First-principles data

r2SCAN run on monoclinic LiPb2PdO6 (space group P21/c) finished: volume per atom = 11.9 Å3/atom
r²SCAN+U run on rhombohedral Pu2Br4F (space group R-3m) finished: volume per atom = 29.1 Å3/atom